When an ordered monolayer of the thiol C12H10S (R-SH → RS* + ½ H2, R = biphenyl-4-yl) on clean copper (100) surface (grafting density 5.26 molecules/nm², 2 per simulation cell) is calculated with BEEF-vdW on rev-vdW-DF2 geometries (remark: not checked against measurements), the work function of the unfunctionalized surface is 4.74 eV.